Simulation summary

CsNa2Cu2Cl6 [P-1] by hybrid DFT (HSE06) => calculated least direct gap 0.41 eV
MoSb4O12 [I4/mmm] by r²SCAN+U => energy above hull 72 meV/atom, density 6.02 g/cm³, formation energy with spin-orbit coupling -1.555 eV/atom
C17H14CoN2O4 [P-1] by r²SCAN+rVV10 => field gradient Vzz (Co) -6.72 ×10²¹ V/m², field gradient's asymmetry (Co) 0.32, quadrupole coupling size (Co) 68.2 MHz, highest NQR line (Co) 14.5 MHz
Y8P3NS4 [R-3m] by DFT (r2SCAN) => volume 21.0 Å³ per atom
Sr11Sb10 [I4/mmm] by r²SCAN+rVV10 => states at Fermi level with spin-orbit coupling 0.30 per eV per atom
LuSCl [Pmmn] by r²SCAN+rVV10 => electron mass (along a) 0.44 m_e, electron mass (along c) 0.89 m_e, electron mass (along b) 1.4 m_e
La2MgZn4Si3 [P-4m2] by DFT (r2SCAN) => elastic constant (C11) 139 GPa, elastic constant (C12) 43.0 GPa, elastic constant (C13) 58.0 GPa, elastic constant (C33) 133 GPa, elastic constant (C44) 62.0 GPa, elastic constant (C66) 58.9 GPa
Mg2PtIn8 [P4/mmm] by DFT (r2SCAN) => absorption of a small sphere in water (400 to 700 nm) 5.8 μm²/μm³, absorption of a small sphere in water (700 to 1350 nm) 1.7 μm²/μm³
V2HfCeO6 [P1] by r²SCAN+U => electron density of states mass 10 m_e, effective density of conduction states at 300 K 8.3e+20 per cm³, distance to the next conduction band of its spin 0.94 eV, hole density of states mass 37 m_e, effective density of valence states at 300 K 5.8e+21 per cm³, distance to the next valence band of its spin 0.21 eV
Al3PtZr3Ge2 [P-62m] by DFT (r2SCAN) => quadrupole coupling size (Al) 6.24 MHz, highest NQR line (Al) 1.87 MHz, field gradient Vzz (Ge) -6.32 ×10²¹ V/m², field gradient's asymmetry (Ge) 0.00, quadrupole coupling size (Ge) 30.0 MHz, highest NQR line (Ge) 4.99 MHz
MoMnN2 [Pbcm] by DFT (r2SCAN) => electron mass (along c) 0.61 m_e, electron mass (along a) 0.81 m_e, electron mass (along b) 1.5 m_e
SbP4O12 [C2/c] by DFT (r2SCAN) => net magnetic moment 0.00 μB per atom
SnGa3Sc4 [Pmm2] by DFT (r2SCAN) => states at Fermi level with spin-orbit coupling 0.79 per eV per atom
AgCu2MgO2(SeO4)2 [P1] by DFT (r2SCAN) => volume 13.3 Å³ per atom
GaPdBa2 [R3m] by r²SCAN+rVV10 => reflectance (450 nm) 42 %, reflectance (550 nm) 61 %, reflectance (633 nm) 61 %, reflectance (650 nm) 61 %
La4O3Br4 [Pmm2] by DFT (r2SCAN) => energy above hull 4 meV/atom, cohesive energy 5.67 eV/atom, density 5.94 g/cm³
OsY3O7 [C222_1] by hybrid DFT (HSE06) => calculated band gap 2.32 eV
Fe4MnTi3 [P4/mmm] by DFT (r2SCAN) => magnetisation 0.88 T, spin polarisation at Fermi level -31 %
Cs2AsBr5 [I4mm] by r²SCAN+rVV10 => hole mass (in the ab plane) 1.4 m_e
Zn2Pt6Pd [C2/m] by DFT (r2SCAN) => elastic constant (C11) 303 GPa, elastic constant (C12) 194 GPa, elastic constant (C13) 175 GPa, elastic constant (C22) 292 GPa, elastic constant (C23) 177 GPa, elastic constant (C33) 340 GPa
RuRhSe4 [P2_1/c] by DFT (r2SCAN) => states at the Fermi level 0.55 per eV per atom
PuYI4 [P2/m] by r²SCAN+rVV10 => calculated band gap 0.00 eV
InMgAgF6 [P4_2nm] by r²SCAN shifted to the HSE06 gap => refractive index at 589 nm (across c) 1.51, refractive index at 589 nm (along c) 1.53
InRb6P3S14 [C2/c] by r²SCAN+rVV10 => nearest neighbours (P–S) 2.00 Å, nearest neighbours (S–S) 2.06 Å, nearest neighbours (In–S) 2.59 Å, nearest neighbours (Rb–S) 3.18 Å
ZnPtHf [P-62m] by DFT (r2SCAN) => reflectance (450 nm) 55 %, reflectance (550 nm) 55 %, reflectance (633 nm) 48 %, reflectance (650 nm) 46 %
Cu3O2F2 [P2_1/c] by DFT (r2SCAN) => electron mass (at 5° from [101]) 5.2 m_e, electron mass (along b) 8.7 m_e, electron mass (at 2° from [10−1]) 12 m_e
InCaSb [I4/mmm] by r²SCAN+rVV10 => colour CIELAB (L*) 80, colour CIELAB (a*) 7, colour CIELAB (b*) 3, colour CIELAB (C*) 8
C12H6O4S2 [P21/c] by r²SCAN+rVV10 => hole mass (along b) 10 m_e, hole mass (at 4° from a) 17 m_e, hole mass (at 4° from the normal to the ab plane) 34 m_e
Tl5AcSe4 [C2/m] by r²SCAN+rVV10 => field gradient Vzz (Ac) 6.81 ×10²¹ V/m², field gradient's asymmetry (Ac) 0.40
AlCu3Sr4 [Pmm2] by DFT (r2SCAN) => bulk modulus 28 GPa
Rb2LiBO3 [C2] by DFT (r2SCAN) => r2SCAN gap without the coupling 4.24 eV
AgCs3Si4 [Pmmn] by r²SCAN shifted to the HSE06 gap => refractive index at 589 nm (along a) 2.96, refractive index at 589 nm (along b) 3.01, refractive index at 589 nm (along c) 3.70